r2SCAN+rVV10 predicts that SiCl4 adsorbed on amorphous Si$_{2}$N$_{2}$O substrate exposing 1.7 NH$_{2}$, 3.4 OH and 3.4 NH sites per square nanometer (A = 1.18 nm² per cell) (remark: one patch of a glass that a learned potential made; the slab has a lower form) has a shortest distance from the molecule's Cl to the surface's H of 2.68 Å and a net QTAIM (Bader) charge of the adsorbed species of 0.01 e. r2SCAN+rVV10 predicts that MoOCl4 adsorbed on a full inhibitor layer of butylphosphonic acid (bound by BuPO3H2 + OH* → PC4H10O3* + H2O; 3.4 per nm²), less one molecule per cell, on amorphous SiO$_{2}$ with 4.1 OH/nm² (A = 1.45 nm² per cell) (remark: one patch of a glass that a learned potential made; the slab has a lower form) has a shortest distance from the molecule's Cl to the surface's H of 2.21 Å, a d(Mo_mol···O_inh), shortest of 2.17 Å, a Mo height of the precursor above the pristine layer's top heavy atom of -2.9 Å and a net QTAIM (Bader) charge of the adsorbed species of -0.09 e. r2SCAN+rVV10 gives MoO2Cl2 adsorbed on a full inhibitor layer of acetic acid (bound by AcOH + OH* → C2H3O2* + H2O; 5.7 per nm²), less one molecule per cell, on wurtzite CoO(0001) with 5.7 bridging OH per nm² (a model of native cobalt oxide) (A = 1.40 nm² per cell) a shortest distance from the molecule's Cl to the surface's H of 2.42 Å, a shortest distance from the molecule's O to the surface's Co of 1.87 Å, a shortest distance from the molecule's Mo to the surface's O of 2.05 Å, a Mo height of the precursor above the pristine layer's top heavy atom of -0.7 Å and a net QTAIM (Bader) charge of the adsorbed species of -0.28 e. r2SCAN+rVV10 predicts that HfCl4 adsorbed on a full inhibitor layer of acetylacetone (enol) (bound by Hacac + OH* → C5H7O2* + H2O; 2.0 per nm²) on amorphous TiO$_{2}$ with 4.1 OH/nm² (A = 1.46 nm² per cell) (remark: one patch of a glass that a learned potential made) has a shortest distance from the molecule's Cl to the surface's H of 2.05 Å, a d(Hf_mol···O_inh), shortest of 2.30 Å, a shortest distance from the molecule's Hf to the surface's O of 2.15 Å, a Hf height of the precursor above the pristine layer's top heavy atom of -1.9 Å and a net QTAIM (Bader) charge of the adsorbed species of -0.11 e. r2SCAN+rVV10 predicts that HfCl4 adsorbed on a full inhibitor layer of butanethiol (bound by BuSH + OH* → C4H9S* + H2O; 4.1 per nm²), less one molecule per cell, on amorphous MoO3 with 4.1 OH per nm² (a model of molybdenum's native oxide) (1.46 nm² cell) (remark: one patch of a glass that a learned potential made) has a shortest distance from the molecule's Cl to the surface's H of 1.98 Å, a d(Hf_mol···S_inh), shortest of 2.92 Å, a shortest distance from the molecule's Hf to the surface's O of 2.14 Å, a Hf height of the precursor above the pristine layer's top heavy atom of -2.9 Å and a net QTAIM (Bader) charge of the adsorbed species of -0.09 e. r2SCAN+rVV10 predicts that HfCl4 adsorbed on a full inhibitor layer of (dimethylamino)trimethylsilane (bound by SiMe3(NMe2) + H* → SiC3H9* + C2H7N; 2.7 per nm²), less one molecule per cell, on amorphous Al$_{2}$O$_{3}$ with 7.2 OH/nm² (A = 1.11 nm² per cell) (remark: one patch of a glass that a learned potential made; the slab has a lower form) has a shortest distance from the molecule's Cl to the surface's H of 2.12 Å, a shortest distance from the molecule's Hf to the surface's O of 2.18 Å, a Hf height of the precursor above the pristine layer's top heavy atom of -1.3 Å and a net QTAIM (Bader) charge of the adsorbed species of -0.06 e. r2SCAN+rVV10 predicts that MoCl5 adsorbed on a full inhibitor layer of dichlorodimethylsilane (bound by SiMe2Cl2 + H* → SiC2H6Cl* + HCl; 2.6 per nm²), less one molecule per cell, on amorphous Si$_{3}$N$_{4}$ surface with 4.3 NH$_{2}$ nm⁻² and 4.3 NH nm⁻² (A = 1.16 nm² per cell) (remark: one patch of a glass that a learned potential made; the slab has a lower form) has a shortest distance from the molecule's Cl to the surface's H of 2.30 Å, a shortest distance from the molecule's Mo to the surface's N of 2.37 Å, a Mo height of the precursor above the pristine layer's top heavy atom of 0.2 Å and a net QTAIM (Bader) charge of the adsorbed species of -0.23 e. r2SCAN+rVV10 predicts that MoCl5 adsorbed on a full inhibitor layer of bis(dimethylamino)dimethylsilane (bound by SiMe2(NMe2)2 + H* → SiC4H12N* + C2H7N; 1.7 per nm²) on amorphous HfO$_{2}$ with 6.7 OH/nm² (A = 1.19 nm² per cell) (remark: one patch of a glass that a learned potential made) has a shortest distance from the molecule's Cl to the surface's H of 2.35 Å, a Mo height of the precursor above the pristine layer's top heavy atom of -0.6 Å and a net QTAIM (Bader) charge of the adsorbed species of -0.40 e. r2SCAN+rVV10 predicts that MoCl5 adsorbed on OH-terminated 4H-SiC(0001) (one OH per surface Si atom) (A = 0.98 nm² per cell) (remark: on the hexagonally stacked one of this polytype's two terraces) has a shortest distance from the molecule's Cl to the surface's H of 2.70 Å and a net QTAIM (Bader) charge of the adsorbed species of 0.01 e.